When BaCaTiRuO6 (Pmmm, #47) is calculated with DFT-PBE, the ΔEf is -2.42 eV per atom.

We ran AM05 on Li2ClF (P4/mmm, #123) and found that its ΔEf is -2.29 eV per atom.

When In5N2As3 (R3m) is calculated with DFT (r2SCAN) (remark: doubtful: it includes the strain energy of another functional's geometry), the ΔEf is -0.03 eV per atom.

We ran DFT-PBEsol on TaMoN2 (Imm2) and found that its ΔEf is -0.91 eV per atom.

We ran r2SCAN+D3(BJ)-ATM+SOC on In9AlGa2Te3Se9 (P31m, #157) (remark: doubtful: it includes the strain energy of another functional's geometry) and found that its ΔEf is -0.60 eV per atom.

We ran DFT-PBE on La2Y2ScAl3O12 (P-4, #81) (remark: doubtful: it includes the strain energy of another functional's geometry) and found that its ΔEf is -3.27 eV per atom.

When ZrTiSi2 (P21/m, #11) is calculated with DFT-PBE, the ΔEf is -0.83 eV per atom.

When GeBi2Te4 (R-3m, #166) is calculated with PET-MAD-S 1.6 (machine-learned potential) (remark: doubtful: it includes the strain energy of another functional's geometry), the ΔEf is -0.21 eV per atom. Experiment gives GeBi2Te4 (R-3m) a formation enthalpy of -114 kJ/mol, or -0.169 eV/atom.